Calculated properties

CuZn2AlTe4 (I-42m), Sn at the Al position (SnAl), 1 out of 5
functional: LDA
remark: doubtful: the k-mesh, or the interpolation on it, may be too coarse
net spin magnetisation per cell: 0.227 μ_B
largest on-site spin moment: 0.038 μ_B

Sr4Sn2Bi5 (P-1), neutral vacant Bi site (VBi) (site 3 of 3), supercell of 33 atoms
functional: GGA-PBEsol
DOS near EF (about ±0.4 eV): 0.459 states/eV per atom

MgFe4Rh5 (P4/mmm)
functional: HSE06
calculated band gap: 0.00 eV

AlB5N6 (C2), (100) surface, 4.0 Å film
functional: HSE06
valence band maximum below the vacuum level: 7.36 eV

zircon-type YVO4, Nb at the Y position (Nb_Y), 1 out of 6
functional: r²SCAN
substitution energy: 5.30 eV

MgNbOsGa (F-43m), neutral Nb-on-Mg antisite defect (NbMg), supercell of 32 atoms
functional: AM05
remark: doubtful: the moment doesn't fit the electron count, so bands are partly filled on this k-mesh
net spin magnetisation per cell: 0.630 μ_B
largest on-site spin moment: 0.207 μ_B

Na3TaS4 (I-42m), Ru at the Ta position (RuTa), 1 out of 5
functional: GGA-PBEsol
net spin magnetisation per cell: 1 μ_B
largest on-site spin moment: 0.461 μ_B

PtAg2Cu3 (Cm), Pd at the Pt position (PdPt), 1 out of 9
functional: GGA-PBEsol
substitution energy: 0.09 eV

thortveitite-type Sc2Ge2O7 (C2/m), Ni substituting for Ge, 1 in 8
functional: GGA-PBEsol
remark: doubtful
calculated largest energy gap near the Fermi level: 2.302 eV

YRhZn2Cd2 (Imm2)
functional: SOGGA
remark: doubtful: the cell and its end members may not have kept one structure
mixing enthalpy with respect to F-43m YRhZn4 and F-43m YRhCd4: 40.66 meV per atom

NaSr2LaS4 (P2/m), neutral S vacancy (next to 1 La, 2 Na and 3 Sr), 32-atom cell
functional: r²SCAN
remark: doubtful: the moment doesn't fit the electron count, so bands are partly filled on this k-mesh
net spin magnetisation per cell: 1.043 μ_B
largest on-site spin moment: 0.054 μ_B

ordered BaMg0.75Zn0.25 (P4/mmm), neutral vacant Zn site (VZn), 32-atom simulation cell, with respect to the elemental phases
functional: BEEF-vdW
remark: doubtful: it includes the strain energy of another functional's geometry
defect formation enthalpy ΔHf: 0.81 eV

Ti2Fe3Sb2 (R3m), (11-20) surface, 8.3 Å film
functional: r²SCAN
EA: 4.05 eV

MoAlB4 (Immm), C at the B position (CB), 1 out of 16
functional: PET-MAD-S 1.6 (machine-learned potential)
substitution energy: 1.64 eV

Lu2Ge2O7 (C2/m), (110) surface, 5.4 Å film
functional: r2SCAN+D3(BJ)
EA: 3.15 eV

Cd3In2O6 (R3m)
functional: DSH
calculated largest energy gap near the Fermi level: 2.080 eV
calculated occupied-unoccupied gap: 2.080 eV

Ca4BiTe2Br (I4/mmm), P at the Bi position (PBi), 1 out of 5
functional: HSE06
substitution energy: -0.79 eV

IrSn2 (Fm-3m), Sb at the Sn position (SbSn), 1 out of 16
functional: HSE06
substitution energy: -0.01 eV

CoTeBr (Pmmn)
functional: rVV10
lattice parameter a: 3.686 Å
unit-cell edge length b: 5.211 Å
c-axis lattice parameter: 7.455 Å

ordered Mg0.5Hg0.5Te (I-42d), (1 1 0) facet, 6.8 Å thick film
functional: r2SCAN+D3(BJ)
surface energy per unit area: 0.38 J/m²

Ba4O3 (P-43m)
functional: AM05
bulk elastic modulus: 40 GPa

SrScPd2Al (I-4m2), (100) surface, 8.5 Å film
functional: HSE06
calculated band gap: 0.00 eV

FeCo2Pt5Ni2 (P4/mmm), (110) surface, 7.6 Å film
functional: GGA-PBEsol
vacuum work function: 5.26 eV

ordered Cd0.5Zn0.5Sn3O4 (Pm)
functional: r2SCAN+D3(BJ)
lattice parameter a: 4.684 Å
unit-cell edge length b: 3.340 Å
c-axis lattice parameter: 16.20 Å

Ni4Zn (I4/m), (1 1 0) facet, 3.9 Å thick film
functional: GGA-PBEsol
DOS near EF (about ±0.2 eV): 1.613 states/eV per atom
spin polarization P close to the Fermi level: -68.79 %
largest on-site spin moment: 0.591 μ_B

YRh4NiGa2 (P4/mmm), neutral vacant Rh site (VRh), 32-atom simulation cell, with respect to the elemental phases
functional: PET-OMat-S (machine-learned potential)
defect formation enthalpy ΔHf: 1.09 eV

MgFe2 (P63/mmc), (10-10) facet, 8.3 Å thick film
functional: PBEsol+DMFT
largest lasting magnetic moment of any d shell in the paramagnetic regime: 2.453 μ_B
largest instantaneous d-electron local moment: 2.651 μ_B

Ba6AgN (R-3), neutral H at an interstitial site (H_i), 32-atom simulation cell, with respect to the elemental phases
functional: HSE06
remark: doubtful: it includes the strain energy of another functional's geometry
defect formation enthalpy ΔHf: -0.67 eV

K2H6CoP2O8 (C2/m), neutral vacant H site (VH) (next to 1 O), supercell of 38 atoms
functional: GGA-PBEsol
remark: doubtful
calculated largest energy gap near the Fermi level: 1.693 eV

MgSnSi2O6 (R3), free-standing 2D crystal, layer number N = 1
functional: HSEsol
remark: doubtful
EA: 0.62 eV

ordered YSc0.5In0.5N2 (C2/m), Cd at the In position (CdIn), 1 out of 4
functional: HSE06
calculated largest energy gap near the Fermi level: 1.872 eV
calculated occupied-unoccupied gap: 0.000 eV

RuCu4Al10 (I4/mmm), neutral vacant Al site (VAl) (site 2 of 3), 30-atom simulation cell, with respect to the elemental phases
functional: HSE06
remark: doubtful: it includes the strain energy of another functional's geometry
defect formation enthalpy ΔHf: 2.01 eV